Calculated properties

silanol-terminated SiO₂ (α-cristobalite, (101) face) with 4.9 single ≡Si–OH sites per nm², N atom (in C2H8NOSi; bonded to 2 C and Si) of the adsorbed product of the step O-SiH(NMe2)2* + H2O → O-SiH(NMe2)(OH)* + HNMe2 (earlier: SiH(NMe2)3 binds at O-H and loses NMe2 as HNMe2), adsorbed at an areal density of 0.61/nm²
functional: r2SCAN+rVV10
remark: the product may have lower forms
d(N–C): 1.46 angstrom
d(N–Si): 1.70 angstrom
height above the topmost non-hydrogen atom of the adsorbate-free surface: 2.0 angstrom